First-principles data

At the r²SCAN+SOC level, YCoAs2 [P4/nmm] shows an orbital moments (spins along c, Co) of 0.027 μB. According to r²SCAN+SOC, RhPd8Au2 intermetallic [C2/m, No. 12] has an orbital moments (spins along [3 0 −1], Rh) of 0.107 μB, an orbital moments (spins along [3 0 −1], Au) of 0.045 μB and an orbital moments (spins along b, Rh) of 0.113 μB. According to r²SCAN+SOC, rubidium manganese telluride (Rb2MnTe2) [Ibam, No. 72] has an orbital moments (spins along a, Mn) of 0.033 μB and an orbital moments (spins along b, Mn) of 0.032 μB. At the r²SCAN+SOC level, V2Ni3Ga intermetallic [Cmmm, No. 65] shows an orbital moments (spins along b, V) of -0.001 μB and an orbital moments (spins along c, V) of -0.004 μB. At the r²SCAN+SOC level, magnesium manganese silicide (MgMn6Si6) [P6/mmm, No. 191] shows an orbital moments (spins along c, Mn) of 0.022 μB and an orbital moments (spins along a, Mn) of 0.016 μB. According to r²SCAN+SOC, CsFe(CO3)2 [R-3, No. 148] has an orbital moments (spins along [2 3 −3], Fe) of 0.016 μB and an orbital moments (spins along [0.01 1 0.04], Fe) of 0.015 μB. According to r²SCAN+SOC, cesium manganese iodide (Cs3MnI5) [I4/mcm, No. 140] has an orbital moments (spins along c, Mn) of 0.027 μB and an orbital moments (spins along a, Mn) of 0.029 μB. At the r²SCAN+SOC level, strontium manganese titanium oxide (Sr3Mn2TiO9) [P-3m1, No. 164] shows an orbital moments (spins along c, Mn) of -0.015 μB and an orbital moments (spins along a, Mn) of -0.015 μB. According to r²SCAN+SOC, manganese carbide (Mn3C) [Cmcm, No. 63] has an orbital moments (spins along c, C) of -0.002 μB and an orbital moments (spins along a, C) of -0.001 μB. According to r²SCAN+SOC, Y2Ru3Si [R-3m] has an orbital moments (spins along c, Ru) of 0.058 μB and an orbital moments (spins along a, Ru) of 0.046 μB. According to r²SCAN+SOC, NbVRh2 intermetallic [P4/mmm, No. 123] has an orbital moments (spins along b, V) of -0.003 μB. According to r²SCAN+SOC, rubidium cadmium vanadium chloride (RbCdVCl6) [C2, No. 5] has an orbital moments (spins along [−0.21 0 1], V) of -0.035 μB.